## hexagonal Al₂SrO₄ in No. 173, (101̄0) face, terminated by 2 O over O, from the bulk band edges
HSE06 results
electron affinity: 1.4 eV

## CaHI in P4/nmm, (001) surface, ending in I over Ca, from the bulk band edges
HSE06 results
electron affinity: 2.7 eV

## Cs₄B₉S₉ in No. 2, (001) face, terminated by Cs over S, from the bulk band edges
r²SCAN results
electron affinity: 0.7 eV

## Ni5O6 in C2/m, (131) surface, ending in O over Ni5O4, from the bulk band edges
HSE06 results
electron affinity: 4.6 eV

## α-W₂ErKO₈, (110) face, terminated by O over 2 O, from the bulk band edges
r²SCAN results
remark: 4f levels left out
electron affinity: 3.2 eV

## Sc₂Rb₃Cl₉ in No. 167, (101̄1) face, terminated by Cl (out of RbCl₃) over RbCl₂ (out of RbCl₃), Sc, Cl, RbCl, Cl, Sc, RbCl₃, RbCl₃ and Sc, from the bulk band edges
r2SCAN+rVV10 results
electron affinity: 3.5 eV

## Ga₂Mn₂S₅ in No. 164, (0001) face, terminated by S over Ga, from the bulk band edges
r2SCAN+rVV10 results
electron affinity: 3.9 eV

## TiHf₂Ba₃O₉ in No. 164, (101̄2) face, terminated by a half layer of O over Ba₃Hf₂TiO₃, from the bulk band edges
r²SCAN results
electron affinity: 2.0 eV